Computed values

Within HISS, LiY$_{2}$AuO$_{2}$Te$_{2}$ (P-4m2) (+2.4% uniaxial strain parallel to [100]) is found to have a lowest optical-branch frequency at the BZ center (negative for an imaginary mode) of 30.90 1/cm.
BaCa3CdTe5 (Cm) (on the lattice of BaSrCa3Te5) was studied in r2SCAN (remark: without LO-TO splitting), where its top zone-centre optical mode equals 182 1/cm.
CdSnGeO$_{2}$Br$_{2}$ (Cm) was studied in r²SCAN+rVV10, where its mean atomic volume equals 21.6 Å³ per atom.
Within PET-OMAD-S (machine-learned potential), Cd$_{3}$Sn$_{3}$BiAs$_{2}$Sb$_{3}$ (Cm) is found to have a G$_{VRH}$ of 13.29 GPa, an E$_{VRH}$ of 35.89 GPa, a highest zone-center phonon frequency of the computed cell of 224.4 1/cm, a ΔH$_{mix}$ relative to CdSnAsSb (R3m) and CdSnBiSb (R3m) of -5.585 meV atom⁻¹, a ν$_{VRH}$ of 0.351 and a v$_{L}$ (polycrystal) of 3.086 km s⁻¹.
Hf$_{2}$RuAu (Fm-3m) (in the Hf$_{2}$RuCu lattice) was studied in r2SCAN, where its avg. NN distance r$_{NN}$ equals 2.799 Å and its average Au-site bond length (8 nearest neighbors) equals 2.799 Å.
NiAu3 (C2/m) was studied in PET-OMat-S (machine-learned potential), where its mean atomic volume equals 16.3 Å³ per atom.
Within HSE06, ZrCo$_{2}$P$_{2}$ (P-3m1) is found to have a lowest optical-branch frequency at the BZ center (negative for an imaginary mode) of 182.3 1/cm.
Within PBEsol, ZnIn2S2Te2 (P1) is found to have a polycrystalline shear wave velocity of 1.847 km s⁻¹ and a Θ$_{D}$ (elastic) of 201.4 K.
AuGaTe$_{2}$ (I-42d) (+2.4% uniaxial strain parallel to [110]) was studied in HSE06, where its elastic strain energy equals 2.965 meV atom⁻¹ and its uniaxial stress σ (positive in tension) equals 1.311 GPa.
Within HSE06, alpha-VIr (Cmmm) (-1% uniaxial strain along [100]) is found to have a lowest optical-branch frequency at the BZ center (negative for an imaginary mode) of 129.9 1/cm.
Within MACE-MPA-0 (machine-learned potential), In$_{4}$PAsSb$_{2}$ (I-42m) is found to have a second-order elastic constant C$_{44}$ of 27.15 GPa, a ν$_{VRH}$ of 0.324, a Vickers hardness (empirical model) of 2.838 GPa, a v$_{L}$ (polycrystal) of 3.712 km s⁻¹, a polycrystalline shear wave velocity of 1.893 km s⁻¹ and a Θ$_{D}$ (elastic) of 198.9 K.
Within MACE-MPA-0 (machine-learned potential), Ti4CoSi (I422) is found to have a G$_{VRH}$ of 42.74 GPa, an E$_{VRH}$ of 117.0 GPa, a second-order elastic constant C$_{11}$ of 212.0 GPa, a second-order elastic constant C$_{12}$ of 151.6 GPa, a second-order elastic constant C$_{13}$ of 105.5 GPa and a second-order elastic constant C$_{33}$ of 197.5 GPa.
Ti2TaSb (P4/mmm) was studied in TPSS, where its ΔE$_{f}$ equals -0.36 eV atom⁻¹.
YZnPO (P4/nmm) was studied in WC, where its theoretical minimum direct energy gap equals 1.205 eV.
HfNb2TaC4 (P2/m) was studied in HSE06, where its D(E) averaged from about 0.2 eV below to about 0.2 eV above E$_{F}$ equals 0.264 states/eV per atom.
TaW$_{3}$Ru$_{2}$ (Cmm2) was studied in PBEsol (remark: without LO-TO splitting), where its top zone-centre optical mode equals 215 1/cm.